Computed values

4H-carborundum [P6$_{3}$mc, no. 186], O–As complex (O$_{\mathrm{C}}$–As$_{\mathrm{Si}}$), 4H polytype, charge +2, spin 1/2, on the hexagonal site of C and the quasi-cubic site of Si, about Cs symmetry, nucleus: Si with 4 C at 1.87 to 1.89 Å, 2.98 Å from the atom with the most spin by HSE06 hybrid DFT (remark: the isotropic part lacks core polarization) -> isotropic ²⁹Si hyperfine coupling a -21.5 MHz, axial ²⁹Si hyperfine coupling b (A∥ = a + 2b) -3.22 MHz
elemental silicon, substitutional Cd impurity, charge 0, spin 1, about C3v symmetry, nucleus: Si with 3 Si at 2.33 Å and 1 Cd at 2.47 Å, 4.18 Å from the atom with the most spin by HSE06 hybrid DFT (remark: the ground state is unsure; rough, as it's sensitive to the k-mesh; the isotropic part lacks core polarization) -> isotropic ²⁹Si hyperfine coupling a 11.1 MHz, axial ²⁹Si hyperfine coupling b (A∥ = a + 2b) 0.83 MHz
β-trisilicon tetranitride, Au at an interstitial site, charge -2, spin 1/2, about Cs symmetry, nucleus: Si with 4 N at 1.69 to 1.75 Å, 3.17 Å from the atom with the most spin, mean of 2 alike by r2SCAN on HSE06 geometries (remark: this charge is never the stable one; the isotropic part lacks core polarization) -> isotropic ²⁹Si hyperfine coupling a -59.4 MHz, axial ²⁹Si hyperfine coupling b (A∥ = a + 2b) -3.00 MHz
quartz (silicon(IV) oxide) [P3$_{2}$21, no. 154], vacancy–F complex (V$_{\mathrm{Si}}$–F$_{\mathrm{O}}$), charge 0, spin 1/2, about C1 symmetry, nucleus: Si with 4 O at 1.61 to 1.62 Å, 3.29 Å from the atom with the most spin by PBEsol on HSE06 geometries (remark: the isotropic part lacks core polarization) -> isotropic ²⁹Si hyperfine coupling a 0.26 MHz, axial ²⁹Si hyperfine coupling b (A∥ = a + 2b) -0.70 MHz